Si(111) with a full layer of H, one on each top Si atom, etch step (*Si)3SiH + Br2(g) → (*Si)2SiHBr + *SiBr (Br2 breaking the Si-Si back bond), A = 1.15 nm² per surface cell
functional: transition-state theory on HSE06-D3(BJ)//r2SCAN+rVV10 with a ωB97M-V cluster correction
remark: r2SCAN+rVV10 missed its lab check on barriers; a lower path may exist
log10 of the rate of crossing the barrier in s⁻¹ (from the gas at 1 Torr, per free site, 25 °C): -16.0
log10 of the rate of crossing the barrier in s⁻¹ (from the gas at 1 Torr, per free site, 250 °C): -8.2
log10 of the rate of crossing the barrier in s⁻¹ (from the gas at 1 Torr, per free site, 600 °C): -3.9
log10 of the rate constant of crossing the barrier in s⁻¹ (from the adsorbed state, 25 °C): -8.1
log10 of the rate constant of crossing the barrier in s⁻¹ (from the adsorbed state, 250 °C): 0.7

β-Si3N4(0001) with 6.0 NH2 and 6.0 NH per nm², reaction N-H* + SiI4 → N-SiI3* + HI (first ligand exchange), 1.50 nm² cell
functional: transition-state theory on HSE06-D3(BJ)//r2SCAN+rVV10
remark: r2SCAN+rVV10 missed its lab check on barriers; a lower path may exist
log10 of the rate of crossing the barrier in s⁻¹ (from the gas at 1 Torr, per free site, 100 °C): -3.8
log10 of the rate of crossing the barrier in s⁻¹ (from the gas at 1 Torr, per free site, 200 °C): -3.2
log10 of the rate of crossing the barrier in s⁻¹ (from the gas at 1 Torr, per free site, 300 °C): -2.8
log10 of the rate of crossing the barrier in s⁻¹ (from the gas at 1 Torr, per free site, 400 °C): -2.5
log10 of the rate constant of crossing the barrier in s⁻¹ (from the adsorbed state, 100 °C): -0.1
log10 of the rate constant of crossing the barrier in s⁻¹ (from the adsorbed state, 200 °C): 2.4

amorphous SiO2 with 4.1 OH per nm², etch step (*O)SiF3 + PF3(g) → *OPF2 + SiF4(g) (PF3 breaking the last Si-O back bond; once the site has reacted with 2 HF), at the Si that starts bonded to F at 1.56, F at 1.57, F at 1.57 and O at 1.60 Å, whose 1.60 Å bond breaks, 1.45 nm² cell
functional: transition-state theory on HSE06-D3(BJ)//r2SCAN+rVV10
remark: r2SCAN+rVV10 missed its lab check on barriers; a higher saddle may lie on the way; one patch of a glass that a learned potential made; one site of one small amorphous model; the surface is metastable, as it has a lower form
log10 of the rate of crossing the barrier in s⁻¹ (from the gas at 1 Torr, per free site, 25 °C): -26.4
log10 of the rate of crossing the barrier in s⁻¹ (from the gas at 1 Torr, per free site, 250 °C): -14.8
log10 of the rate of crossing the barrier in s⁻¹ (from the gas at 1 Torr, per free site, 600 °C): -8.5
log10 of the rate constant of crossing the barrier in s⁻¹ (from the adsorbed state, 25 °C): -19.9
log10 of the rate constant of crossing the barrier in s⁻¹ (from the adsorbed state, 250 °C): -6.4
log10 of the rate constant of crossing the barrier in s⁻¹ (from the adsorbed state, 600 °C): 0.7

clean Si(001)-2×1 with its top two layers of Ge, reaction SiH4(g) → SiH3* + H* (dissociative adsorption) at the two atoms of one dimer (bare Ge and bare Ge), lateral cell area of 2.36 nm²
functional: transition-state theory on rev-vdW-DF2//r2SCAN+rVV10
remark: r2SCAN+rVV10 missed its lab check on barriers
log10 of the rate of crossing the barrier in s⁻¹ (from the gas at 1 Torr, per free site, 400 °C): -0.7
log10 of the rate of crossing the barrier in s⁻¹ (from the gas at 1 Torr, per free site, 600 °C): 0.2
log10 of the rate of crossing the barrier in s⁻¹ (from the gas at 1 Torr, per free site, 800 °C): 0.9
log10 of the rate of crossing the barrier in s⁻¹ (from the gas at 1 Torr, per free site, 1000 °C): 1.4
log10 of the rate constant of crossing the barrier in s⁻¹ (from the adsorbed state, 400 °C): 6.5
log10 of the rate constant of crossing the barrier in s⁻¹ (from the adsorbed state, 600 °C): 7.7

otherwise H-terminated Si(001)-(2×1), reaction Ge2H6(g) → GeH3* + GeH3* (dissociative adsorption; GeH3 goes to the Si atom and GeH3 to the C atom) at the two atoms of one dimer (bare Si and bare C), lateral cell area of 2.36 nm²
functional: transition-state theory on rev-vdW-DF2//r2SCAN+rVV10
remark: r2SCAN+rVV10 missed its lab check on barriers
log10 of the rate of crossing the barrier in s⁻¹ (from the gas at 1 Torr, per free site, 400 °C): 0.6
log10 of the rate of crossing the barrier in s⁻¹ (from the gas at 1 Torr, per free site, 600 °C): 0.9
log10 of the rate of crossing the barrier in s⁻¹ (from the gas at 1 Torr, per free site, 800 °C): 1.2
log10 of the rate of crossing the barrier in s⁻¹ (from the gas at 1 Torr, per free site, 1000 °C): 1.3
log10 of the rate constant of crossing the barrier in s⁻¹ (from the adsorbed state, 400 °C): 8.7
log10 of the rate constant of crossing the barrier in s⁻¹ (from the adsorbed state, 600 °C): 9.5

H-covered GaP(001)-2×2, reaction GaCH3(g) + H* → GaH(CH3)* (insertion in a surface bond) at a surface P atom, one H on each dimer, 1.18 nm² cell
functional: transition-state theory on rev-vdW-DF2//r2SCAN+rVV10
remark: not checked against measurements
log10 of the rate of crossing the barrier in s⁻¹ (from the gas at 1 Torr, per free site, 400 °C): 3.7
log10 of the rate of crossing the barrier in s⁻¹ (from the gas at 1 Torr, per free site, 550 °C): 3.5
log10 of the rate of crossing the barrier in s⁻¹ (from the gas at 1 Torr, per free site, 700 °C): 3.4
log10 of the rate constant of crossing the barrier in s⁻¹ (from the adsorbed state, 400 °C): 9.3
log10 of the rate constant of crossing the barrier in s⁻¹ (from the adsorbed state, 550 °C): 9.9
log10 of the rate constant of crossing the barrier in s⁻¹ (from the adsorbed state, 700 °C): 10.4

non-crystalline InGaZnO₄ with 6.9 surface OH per nm², reaction O-Zr(NMe2)3* + H2O → O-Zr(NMe2)2(OH)* + HNMe2 (co-reactant's ligand exchange; following O-H* + Zr(NMe2)4 → O-Zr(NMe2)3* + HNMe2; the grafted Zr is bonded to one O and one OH of the surface), lateral cell area of 1.16 nm²
functional: transition-state theory on rev-vdW-DF2//r2SCAN+rVV10
remark: r2SCAN+rVV10 missed its lab check on barriers; a higher saddle may lie on the way; a lower path may exist; one patch of a glass that a learned potential made
log10 of the rate of crossing the barrier in s⁻¹ (from the gas at 1 Torr, per free site, 300 °C): 4.7
log10 of the rate of crossing the barrier in s⁻¹ (from the gas at 1 Torr, per free site, 400 °C): 4.3
log10 of the rate constant of crossing the barrier in s⁻¹ (from the adsorbed state, 100 °C): 3.3
log10 of the rate constant of crossing the barrier in s⁻¹ (from the adsorbed state, 200 °C): 5.4
log10 of the rate constant of crossing the barrier in s⁻¹ (from the adsorbed state, 300 °C): 6.7
log10 of the rate constant of crossing the barrier in s⁻¹ (from the adsorbed state, 400 °C): 7.7

Ge(100)-(2×1), with one H on each dimer atom, etch step (*Ge)2GeF2 + HCl(g) → (*Ge)GeClF2 + *GeH (HCl breaking the Ge-Ge back bond; once the site has reacted with 1 HF), 1.28 nm² cell
functional: transition-state theory on rev-vdW-DF2//r2SCAN+rVV10
remark: r2SCAN+rVV10 missed its lab check on barriers
log10 of the rate of crossing the barrier in s⁻¹ (from the gas at 1 Torr, per free site, 25 °C): -19.4
log10 of the rate of crossing the barrier in s⁻¹ (from the gas at 1 Torr, per free site, 250 °C): -9.7
log10 of the rate of crossing the barrier in s⁻¹ (from the gas at 1 Torr, per free site, 600 °C): -4.5
log10 of the rate constant of crossing the barrier in s⁻¹ (from the adsorbed state, 25 °C): -14.4
log10 of the rate constant of crossing the barrier in s⁻¹ (from the adsorbed state, 250 °C): -3.0
log10 of the rate constant of crossing the barrier in s⁻¹ (from the adsorbed state, 600 °C): 3.1

clean (110)-oriented InP surface, reaction SiH4(g) → SiH3* + H* (dissociative adsorption; SiH3 goes to the P atom and H to the In atom) at two top atoms that surface each other across a trough (bare In and bare P), lateral cell size 1.47 nm²
functional: transition-state theory on r2SCAN+rVV10
remark: this method missed its lab check on barriers
log10 of the rate of crossing the barrier in s⁻¹ (from the gas at 1 Torr, per free site, 400 °C): 1.5
log10 of the rate of crossing the barrier in s⁻¹ (from the gas at 1 Torr, per free site, 550 °C): 1.7
log10 of the rate of crossing the barrier in s⁻¹ (from the gas at 1 Torr, per free site, 700 °C): 1.8
log10 of the rate constant of crossing the barrier in s⁻¹ (from the adsorbed state, 400 °C): 8.0
log10 of the rate constant of crossing the barrier in s⁻¹ (from the adsorbed state, 550 °C): 8.5
log10 of the rate constant of crossing the barrier in s⁻¹ (from the adsorbed state, 700 °C): 8.8